Q: What does DFT (LDA) give for substitutional Mg on the Au site in TiAu2 in I4/mmm (with 25% magnesium) (remark: doubtful: the cells may differ in a second way, such as a distortion that only some of them made, so their differences needn't come from the stated change)?
A: The density of electronic states g(E) within roughly 0.4 eV on either side of the Fermi level is 0.997 states/eV per atom, the net μ_spin per cell is 0.011 Bohr magnetons, the maximum local spin moment is 0.005 Bohr magnetons and the spin polarization ratio near the Fermi energy is 9.36 %.

Task: estimate the DFT-HSE06 result for Cr2CuN in Pmmn (remark: doubtful: the average over energy may be far from the value at the Fermi level itself, and can even change the other way).
Answer: density of electronic states g(E) within roughly 0.4 eV on either side of the Fermi level 0.544 states/eV per atom

Task: estimate the DFT-PBEsol result for CsCrVCl6 in P312.
Answer: incompressibility 22 GPa

Task: estimate the DFT-r2SCAN result for a Zr2RhNi6(001) slab in C2/m (18.0 Å slab).
Answer: surface formation energy 2.3 J m-2

Task: estimate the MACE-MPA-0 (machine-learned potential) result for BaSrCu2O4 in P-1.
Answer: mean atomic volume 16 Å^3/atom

Q: What does DFT-r2SCAN give for a slab model of the (10-10) surface of Y3PdAl3Si2 (thickness ≈ 12 Å, indices referred to the ordered cell, La substituted for the outermost Y)?
A: The density of electronic states g(E) within roughly 0.2 eV on either side of the Fermi level is 0.250 states/eV per atom.

Task: estimate the BLYP result for a slab model of the (11-20) surface of TiTaZnC (thickness ≈ 9 Å, indices referred to the ordered cell, Hf substituted for the outermost Ti).
Answer: density of electronic states g(E) within roughly 0.2 eV on either side of the Fermi level 0.591 states/eV per atom

Task: estimate the DFT-HSE06 result for the (010) surface of Cu2ZnSnSeTe3 in Cm (12.7 Å film).
Answer: calculated direct gap Eg,dir 1.104 eV